DFT (PBE) run on hexagonal Ba-Ag compound BaAg5 (space group P6/mmm) finished: crystal density = 8.01 g/cm^3, decomposition energy (negative if stable) = -19 meV atom⁻¹, E_coh per atom = 2.60 eV per atom, total density of states (TDOS) at E_F = 0.58 per eV per atom
r2SCAN meta-GGA run on ZrCu5Sb (space group P4/nmm), interstitial H finished: binding energy of a single interstitial H atom = 0.02 eV, change in cell volume induced by one extra hydrogen atom = 1.7 Å³, M_tot(host cell + one H atom) − M_tot(host cell) = 0.00 Bohr magnetons